With r2SCAN+rVV10, we obtain for CsLiB2Cl8 [R-3] a mean electron mass of 2.00 m_e. With r2SCAN+U, we obtain for Mg$_{10}$FeO$_{11}$ [P-1] a mean electron mass of 11.00 m_e. With r2SCAN+U, we obtain for perovskite LuCrO$_3$ a mean electron mass of 1.40 m_e. With r2SCAN+rVV10, we obtain for CsSeO$_2$F [P2$_1$/m] a mean electron mass of 1.40 m_e. Calculations on Y$_2$H$_2$IBr$_3$ [P3m1] with r2SCAN+rVV10 yield a mean electron mass of 1.20 m_e. With r2SCAN+rVV10, we obtain for C$_{30}$H$_{22}$Co$_2$N$_4$O$_{10}$ [P-1] a mean electron mass of 2.00 m_e. Calculations on SrBiCr$_2$O$_6$ [P1] with r2SCAN+U yield a mean electron mass of 4.50 m_e. With r2SCAN, we obtain for Ca$_2$ThNpN$_4$ [P2/m] a mean electron mass of 0.53 m_e. With r2SCAN, we obtain for Rb$_3$IO$_4$ [Imm2] a mean electron mass of 1.30 m_e. With r2SCAN+U, we obtain for Ca2MnTiO6 [I4/m] a mean electron mass of 0.52 m_e. Calculations on Re$_3$S$_4$Br [P2$_1$/c] with r2SCAN yield a mean electron mass of 2.30 m_e. Calculations on ordered Na$_{0.5}$Li$_{0.5}$Al$_2$SiO$_6$H [C2] with r2SCAN yield a mean electron mass of 0.47 m_e. With r2SCAN+U, we obtain for SrLaVO$_4$ [I4mm] a mean electron mass of 0.84 m_e. With r2SCAN+rVV10, we obtain for Rb$_3$FeS$_3$ [P2$_1$/c] a mean electron mass of 45.00 m_e. With r2SCAN, we obtain for CuAuF$_6$ [P2$_1$/c] a mean electron mass of 1.00 m_e. With r2SCAN+rVV10, we obtain for Sb$_2$SeSI$_2$ [Pm] a mean electron mass of 0.34 m_e.